DFT results

Q: What does r²SCAN give for FeLa2N2 (I4/mmm)?
A: The ΔEf is -1.2 eV/atom.

Q: What does r²SCAN give for MnGaSi (I4/mmm)?
A: The ΔEf is -0.1 eV/atom.

Task: estimate the r²SCANh result for olivine-type LiLuO4Si.
Answer: ΔEf -3.3 eV/atom

Task: estimate the r²SCAN result for BaInO6ScW (F-43m).
Answer: ΔEf -2.7 eV/atom

Q: What does r²SCAN give for TiMn3B4 (Pm)?
A: The ΔEf is -0.5 eV/atom.

Q: What does vdW-DF-cx give for Nb2Te6Ti (R-3)?
A: The ΔEf is -0.5 eV/atom.

Task: estimate the r²SCAN+rVV10 result for ZrIrSb (F-43m).
Answer: ΔEf -1.1 eV/atom

Q: What does r²SCAN+rVV10 give for Cl2MgP2Si2 (R-3m)?
A: The ΔEf is -1.0 eV/atom.

Task: estimate the r²SCAN result for Pd2PtZr (Cmcm).
Answer: ΔEf -0.9 eV/atom

Task: estimate the r²SCAN0 result for AsBa2KO12Rb2W2 (P-1).
Answer: ΔEf -2.4 eV/atom

Task: estimate the r²SCAN result for Ca2BN2Cl (R-3m).
Answer: ΔEf -1.8 eV/atom

Q: What does vdW-DF-cx give for NbS2Tl2 (P6_3/mmc)?
A: The ΔEf is -0.8 eV/atom.

Q: What does HSE give for LaN2Y (R-3m)?
A: The ΔEf is -1.5 eV/atom.

Q: What does r²SCAN+rVV10 give for Y6Bi5Te7 (Pmm2)?
A: The ΔEf is -1.2 eV/atom.

Task: estimate the r²SCAN result for Y2Zr3O9 (P-1).
Answer: ΔEf -3.8 eV/atom

Q: What does r²SCAN give for MnCoRhGa (F-43m)?
A: The ΔEf is -0.4 eV/atom.

Q: What does vdW-DF-cx give for Na3CaLaN (P3m1)?
A: The ΔEf is -0.4 eV/atom.

Task: estimate the HSE result for La2O5Ti (Pnma).
Answer: ΔEf -3.5 eV/atom

Q: What does r²SCAN+rVV10 give for AgInSe4Si (I-4)?
A: The ΔEf is -0.5 eV/atom.

Task: estimate the r²SCAN result for ReSiTc2 (P4/mmm).
Answer: ΔEf -0.3 eV/atom

Task: estimate the r²SCAN result for AsC2Hf2PTa2 (P6_3mc).
Answer: ΔEf -1.0 eV/atom

Task: estimate the r²SCAN result for ScSb(BO3)2 (R-3).
Answer: ΔEf -2.5 eV/atom

Q: What does r²SCAN give for InNTi3 (Pm-3m)?
A: The ΔEf is -1.0 eV/atom.

Task: estimate the r²SCAN+rVV10 result for S2Sb (C2/m).
Answer: ΔEf -0.3 eV/atom

Task: estimate the r²SCANh result for Cu3O3Y (Im-3).
Answer: ΔEf -1.7 eV/atom

Q: What does r²SCAN+rVV10 give for ordered Hg0.5Cd0.5Te (P-4m2)?
A: The ΔEf is -0.3 eV/atom.

Q: What does PBE0 give for CaTa2O6 (P-31m)?
A: The ΔEf is -3.1 eV/atom.

Task: estimate the r²SCAN+rVV10 result for RbLaIn4I8 (Pnnm).
Answer: ΔEf -1.0 eV/atom

Task: estimate the r²SCAN+rVV10 result for Ba2CaBi2 (Pnma).
Answer: ΔEf -1.1 eV/atom

Experimentally, VO(PO4) (phase not stated) has a formation enthalpy of -1658.5 kJ/mol (298 K).
Task: estimate the r²SCAN+U result for VO(PO4) (C2).
Answer: ΔEf -2.4 eV/atom

Q: What does r²SCAN+rVV10 give for (C2H6)(CH4)(HCl)2(PCl2F) (P-1)?
A: The ΔEf is -0.5 eV/atom.

Task: estimate the r²SCAN+rVV10 result for AlCa2O6V (P2_1/c).
Answer: ΔEf -3.2 eV/atom